An O atom (bonded to 1 In, 1 Ga and 1 Zn; 3.40 Å from the defect) at an O vacancy holding one H (charge +1; as H on metal; the missing O was bonded to 1 In, 2 Ga and 1 Zn; nearest metals Zn at 2.0 Å, Ga at 2.2 Å, In at 2.3 Å, Zn at 3.3 Å and Ga at 3.4 Å) in amorphous InGaZnO4 was studied in r2SCAN (remark: such values missed their lab check; a learned potential made the glass; includes a lasting rearrangement of the glass; the sign means little, as η is near 1), where its ¹⁷O C_Q equals 4.09 MHz and its quadrupolar asymmetry parameter η_Q equals 0.94. Within LAK on r²SCAN geometries, an O atom (bonded to 3 Ga; 3.72 Å from the defect) at interstitial H (charge -1; as H on metal; nearest metals Ga at 1.6 Å, Ga at 2.8 Å, Ga at 2.9 Å, Ga at 3.0 Å and Ga at 3.2 Å) in a-Ga₂O₃ (remark: such values missed their lab check; a learned potential made the glass; usually not the lowest form at this charge) is found to have a ¹⁷O C_Q of 5.34 MHz.